Compound; Symmetry; System; Theory; N magnetic moment [μ_B]
cobalt metal; Fm-3m, no. 225; N_i–N_i defect pair, 108-site supercell, N–N distance 4.31 Å, no shared host neighbors, each N coordinated by 6 Co; r2SCAN; 0.03